Calculated properties

MgAt<sub>2</sub> (I-42d)
functional: mTASK
remark: doubtful
hole conductivity effective mass (directional harmonic mean): 1.150 m0